DFT results

Compound, Symmetry, Case, Theory, Hydrolysis energy (forming HCl) [eV per H₂O]
Sr₃Cl₂F₄, #139, anion: Cl, r2SCAN+rVV10, 1.13
AgRe8Te8Se8Cl31, P1, anion: Cl, HSE06+D3, 0.14